Calculated properties

* CoFe (C2/m): DFT (PBEsol) shortest distance from Co to another atom 2.393 Å
* monoclinic CoGe (C2/m): r2SCAN meta-GGA shortest distance from Co to another atom 2.346 Å